{"formula": "V4CrMo", "sg": "Cmmm", "xc": "PET-OMat-S (machine-learned potential)", "enthalpy of formation [eV atom⁻¹]": -0.04}
{"formula": "SnGe₃Se₃Te", "sg": "Amm2", "xc": "DFT-LDA", "enthalpy of formation [eV atom⁻¹]": -0.25}
{"formula": "RbAu3S2", "sg": "C2/m", "xc": "r²SCAN", "enthalpy of formation [eV atom⁻¹]": -0.40}
{"formula": "Na₂InBiBr₆", "sg": "R3", "xc": "DFT-LDA", "enthalpy of formation [eV atom⁻¹]": -1.48}